First-principles data

RPBE//rev-vdW-DF2 predicts that CH3CHC(O)CHCCHCHC on Ru(0001) (remark: the same calculation in rev-vdW-DF2 missed its lab check) has an E_f [CH4(g)/H2O(g)/H2(g) reference] of 9.64 eV.